Simulation summary

formula; case; functional; remark; adsorption-induced dipole moment per cell, positive if its positive end points away from the surface [e Å]; adsorption-energy ZPE correction [eV]; molar entropy of adsorption (harmonic) at 250 °C and 1 bar [J/(mol K)]
amorphous SiO2 with 4.1 OH per nm², carrying the product of O-H* + Ru(EtCp)(dmpd) → O-Ru(EtCp)* + Hdmpd; H2 adsorbed, cell footprint 1.45 nm²; r2SCAN+rVV10; "one patch of a glass that a learned potential made; the precursor's own reaction is doubtful; the slab has a lower form"; 0.12; 0.15; -121
bare amorphous Al2O3; methoxo(methyl)bis(methylcyclopentadienyl)hafnium adsorbed, 1.11 nm² cell; r2SCAN+rVV10; "one patch of a glass that a learned potential made; the adsorbed molecule has a nearly broken bond"; 0.56; 0.10; -249